DFT results

| Compound | Space group | Case | Functional | Nearest-neighbour As–Se distance, charge state +2 [Å] | Displacement of As from the lattice site in charge state +2 [Å] | Nearest-neighbour As–Se distance, charge state +1 [Å] | Displacement of As from the lattice site in charge state +1 [Å] | Nearest-neighbour As–Se distance, charge state 0 [Å] | Displacement of As from the lattice site in charge state 0 [Å] |
|---|---|---|---|---|---|---|---|---|---|
| tetragonal MgZnSe2 | P-4m2 | arsenic-on-zinc substitution, atomically ordered alloy | HSE | 2.46 | 0.00 | 2.55 | 0.02 | 2.53 | 0.68 |